[SCAN+rVV10] cubic ZrNiCuIn (space group F-43m): density of states within about 0.2 eV of the Fermi level = 0.393 states/eV per atom, mean Fermi velocity = 4.227 10⁵ m/s
[DFT-LDA] NbMo2Si6 (space group C222), -1% biaxial strain in the (001) plane: density of states within about 0.2 eV of the Fermi level = 0.293 states/eV per atom
[DFT-LDA] hexagonal ZnNb2B6 (space group P6/mmm): density of states within about 0.2 eV of the Fermi level = 0.185 states/eV per atom
[r²SCAN] tetragonal Sc3ZrAs2 (space group P-4m2): density of states within about 0.2 eV of the Fermi level = 0.720 states/eV per atom, Drude plasma energy (mean over directions) = 2.999 eV, Drude plasma energy (in the basal plane) = 3.433 eV, Drude plasma energy (along c) = 1.846 eV, resistivity times mean free path, ρλ (mean over directions) = 18.50 10⁻¹⁶ Ω m², resistivity times mean free path, ρλ (in the basal plane) = 14.34 10⁻¹⁶ Ω m²